Calculated properties

Crystal, Symmetry, Case, Functional, Remark, Result
Nb, Im-3m, "N trapped at a vacancy, equilibrated vacancies, P_NH3 = P_H2 = 1 bar, provided no compound phase forms", r²SCAN, "not checked against measurements; beyond the dilute limit, so only a formal value", log10 of the solubility in N atoms per host atom (400 °C) -0.1; log10 of the solubility in N atoms per host atom (800 °C) 1.1
RuAl, Pm-3m, "interstitial N, under 1 bar each of NH3 and H2, if no compound forms", RPBE on rescaled r2SCAN geometries, not checked against measurements, log10 of the solubility in N atoms per host atom (100 °C) -19.2; log10 of the solubility in N atoms per host atom (400 °C) -10.1; log10 of the solubility in N atoms per host atom (800 °C) -5.6
Al2Cu, I4/mcm, "N_i center, in 1 bar NH3 + 1 bar H2, provided no compound precipitates", r²SCAN, "not checked against measurements; beyond the dilute limit, so only a formal value", log10 of the solubility in N atoms per host atom (100 °C) 11.4; log10 of the solubility in N atoms per host atom (400 °C) 6.6; log10 of the solubility in N atoms per host atom (800 °C) 4.6
AlRh, Pm-3m, "N_i center, in 1 bar NH3 + 1 bar H2, provided no compound precipitates", r2SCAN+rVV10 on rescaled r2SCAN geometries, not checked against measurements, log10 of the solubility in N atoms per host atom (100 °C) -46.4; log10 of the solubility in N atoms per host atom (400 °C) -24.9; log10 of the solubility in N atoms per host atom (800 °C) -14.7
W, Im-3m, "N trapped at a vacancy, equilibrium vacancies, 1 bar N2, compound formation excluded", PBEsol on rescaled r2SCAN geometries, not checked against measurements, log10 of the solubility in N atoms per host atom (100 °C) -30.8; log10 of the solubility in N atoms per host atom (400 °C) -18.7; log10 of the solubility in N atoms per host atom (800 °C) -13.1
Co, P63/mmc, "N trapped at a vacancy, ferromagnetic state, vacancies in thermodynamic equilibrium, N2 pressure of 1 bar, provided no compound precipitates", RPBE, not checked against measurements, log10 of the solubility in N atoms per host atom (100 °C) -33.5; log10 of the solubility in N atoms per host atom (400 °C) -20.2; log10 of the solubility in N atoms per host atom (800 °C) -14.0
Mo, Im-3m, "N_i center, p(N2) = 1 bar, compound formation neglected", RPBE on rescaled r2SCAN geometries, the same calculation in r2SCAN missed its lab check on heats of solution, log10 of the solubility in N atoms per host atom (100 °C) -16.8; log10 of the solubility in N atoms per host atom (400 °C) -11.0; log10 of the solubility in N atoms per host atom (800 °C) -8.3
Cu, Fm-3m, "N_i center, p(N2) = 1 bar, compound formation neglected", r2SCAN+rVV10 on rescaled r2SCAN geometries, the same calculation in r2SCAN missed its lab check on heats of solution, log10 of the solubility in N atoms per host atom (100 °C) -30.2; log10 of the solubility in N atoms per host atom (400 °C) -18.7; log10 of the solubility in N atoms per host atom (800 °C) -13.3
Al3Ru2, I4/mmm, "N_i center, p(N2) = 1 bar, compound formation neglected", PBEsol on rescaled r2SCAN geometries, not checked against measurements, log10 of the solubility in N atoms per host atom (100 °C) -8.3; log10 of the solubility in N atoms per host atom (400 °C) -6.8; log10 of the solubility in N atoms per host atom (800 °C) -6.1
Pt, Fm-3m, "N trapped at a vacancy, equilibrated vacancies, P_NH3 = P_H2 = 1 bar, provided no compound phase forms", r2SCAN+rVV10 on rescaled r2SCAN geometries, "not checked against measurements; run without spin, though r2SCAN would give the crystal moments; a site further from the vacancy may bind it more", log10 of the solubility in N atoms per host atom (100 °C) -41.3; log10 of the solubility in N atoms per host atom (400 °C) -21.8; log10 of the solubility in N atoms per host atom (800 °C) -12.6
Ni3Si, Pm-3m, "N_i center, in 1 bar NH3 + 1 bar H2, provided no compound precipitates", r²SCAN, not checked against measurements, log10 of the solubility in N atoms per host atom (100 °C) -35.6; log10 of the solubility in N atoms per host atom (400 °C) -19.6; log10 of the solubility in N atoms per host atom (800 °C) -12.0
Hf, P63/mmc, "N_i center, p(N2) = 1 bar, compound formation neglected", PBEsol on rescaled r2SCAN geometries, "the same calculation in r2SCAN missed its lab check on heats of solution; beyond the dilute limit, so only a formal value", log10 of the solubility in N atoms per host atom (100 °C) 51.3; log10 of the solubility in N atoms per host atom (400 °C) 26.5; log10 of the solubility in N atoms per host atom (800 °C) 15.0
Fe, Im-3m, "N_i center, ferromagnetic state, in equilibrium with N2 at 1 bar, provided no compound precipitates", r2SCAN on rescaled RPBE geometries, the same calculation in RPBE missed its lab check on heats of solution; this functional tends to overestimate metals' moments, log10 of the solubility in N atoms per host atom (800 °C) -2.4
Zr, P63/mmc, "N trapped at a vacancy, equilibrated vacancies, P_NH3 = P_H2 = 1 bar, provided no compound phase forms", r2SCAN+rVV10 on rescaled r2SCAN geometries, "not checked against measurements; a site further from the vacancy may bind it more; beyond the dilute limit, so only a formal value", log10 of the solubility in N atoms per host atom (100 °C) 11.4; log10 of the solubility in N atoms per host atom (400 °C) 7.3; log10 of the solubility in N atoms per host atom (800 °C) 5.6
AlNi, Pm-3m, "N_i center, p(N2) = 1 bar, compound formation neglected", r2SCAN+rVV10 on rescaled r2SCAN geometries, not checked against measurements, log10 of the solubility in N atoms per host atom (100 °C) -23.2; log10 of the solubility in N atoms per host atom (400 °C) -14.7; log10 of the solubility in N atoms per host atom (800 °C) -10.7
Ti, P63/mmc, "N trapped at a vacancy, equilibrated vacancies, P_NH3 = P_H2 = 1 bar, provided no compound phase forms", PBEsol on rescaled r2SCAN geometries, "not checked against measurements; a site further from the vacancy may bind it more; beyond the dilute limit, so only a formal value", log10 of the solubility in N atoms per host atom (100 °C) 14.5; log10 of the solubility in N atoms per host atom (400 °C) 8.9; log10 of the solubility in N atoms per host atom (800 °C) 6.5